Computed values

AgCo2SeCl3 [P2221], transition: Néel by r2SCAN fit to orders → Curie-Weiss temperature from energy mapping -209 K, magnon bandwidth from energy mapping 44 meV, spin-wave velocity (total-energy mapping) 9.6 km/s
vanadium(II) oxide [Cmcm, No. 63], transition: Néel by r2SCAN fit to orders → Curie-Weiss temperature from energy mapping -2658 K
rutile manganous fluoride, transition: Néel by r2SCAN+U fit to orders → Curie-Weiss temperature from energy mapping -65 K, magnon bandwidth from energy mapping 9 meV, spin-wave velocity (total-energy mapping) 2.6 km/s [measured: Curie-Weiss temperature = -82 K (body-centred tetragonal)]
HgRbF₄ [I4₁/amd, No. 141], transition: Néel by r2SCAN fit to orders → Curie-Weiss temperature from energy mapping -163 K, magnon bandwidth from energy mapping 84 meV, spin-wave velocity (total-energy mapping) 59.5 km/s
Rb2CrTiCl6 [C2/m], transition: Néel by r2SCAN+U+rVV10 fit to orders → Curie-Weiss temperature from energy mapping -342 K
Cr₂Cs₃Cl₉ [R3m, No. 160], transition: Néel by r2SCAN+U fit to orders → Curie-Weiss temperature from energy mapping 0.0 K
Ni₂AsO₄F [I4₁/amd, No. 141], transition: Néel by r2SCAN+U fit to orders → Curie-Weiss temperature from energy mapping -35 K, magnon bandwidth from energy mapping 13 meV, spin-wave velocity (total-energy mapping) 4.2 km/s
Fe₂Sr₂O₅ [Cmmm, No. 65], transition: Néel by r2SCAN+U fit to orders → Curie-Weiss temperature from energy mapping -1338 K, magnon bandwidth from energy mapping 123 meV, spin-wave velocity (total-energy mapping) 41.3 km/s